{"formula": "(100) Zn₅S₃Se₂ surface", "sg": "Imm2", "case": "film 3.9 angstroms in thickness", "xc": "r2SCAN meta-GGA", "specific surface energy [J m-2]": 0.39}
{"formula": "(101) Sc₂HfRu₃ surface", "sg": "P4/mmm", "case": "film 12.1 angstroms in thickness", "xc": "MACE-MPA-0 (machine-learned potential)", "specific surface energy [J m-2]": 2.27}
{"formula": "(110) LiBa₂RuO₆ surface", "sg": "Fm3̄m", "case": "film 8.5 angstroms in thickness", "xc": "HSE06 hybrid DFT", "remark": "doubtful: it includes the strain energy of another functional's geometry", "specific surface energy [J m-2]": 0.44}
{"formula": "(010) Pd₂Ni₃GeSi₃ surface", "sg": "Amm2", "case": "film 16.1 angstroms in thickness", "xc": "r2SCAN meta-GGA", "remark": "doubtful: it includes the strain energy of another functional's geometry", "specific surface energy [J m-2]": 1.56}
{"formula": "(101̄0) GdPdTl surface", "sg": "P6̄2m", "case": "film 13.3 angstroms in thickness", "xc": "HSE06 hybrid DFT", "remark": "doubtful: it includes the strain energy of another functional's geometry", "specific surface energy [J m-2]": 1.18}
{"formula": "(110) CrMn₂Co surface", "sg": "P4/mmm", "case": "film 8.1 angstroms in thickness", "xc": "r2SCAN meta-GGA", "remark": "doubtful: it includes the strain energy of another functional's geometry", "specific surface energy [J m-2]": 2.46}
{"formula": "(110) ScInZnSe₃ surface", "sg": "Cmcm", "case": "film 11.2 angstroms in thickness", "xc": "vdW-DF", "remark": "doubtful: it includes the strain energy of another functional's geometry", "specific surface energy [J m-2]": 0.46}
{"formula": "Cu2Sb3", "sg": "R-3c", "case": "(10-11) surface, 14.0 Å film", "xc": "MACE-MPA-0 (machine-learned potential)", "specific surface energy [J m-2]": 0.39}
{"formula": "(010) MoNiP surface", "sg": "Pnma", "case": "film 10.9 angstroms in thickness", "xc": "vdW-DF2", "remark": "doubtful: it includes the strain energy of another functional's geometry", "specific surface energy [J m-2]": 1.42}
{"formula": "(110) ZrIr₂Zn surface", "sg": "Fm3̄m", "case": "film 6.6 angstroms in thickness", "xc": "HSE06 hybrid DFT", "remark": "doubtful: it includes the strain energy of another functional's geometry", "specific surface energy [J m-2]": 2.28}
{"formula": "MgAu2AgAl2", "sg": "P-3m1", "case": "(10-10) surface, 11.6 Å film", "xc": "HSE06 hybrid DFT", "remark": "doubtful: it includes the strain energy of another functional's geometry", "specific surface energy [J m-2]": 1.19}
{"formula": "(110) Co₂Hf₃Si₄ surface", "sg": "C2/m", "case": "film 3.6 angstroms in thickness", "xc": "DFT (PBEsol)", "specific surface energy [J m-2]": 2.28}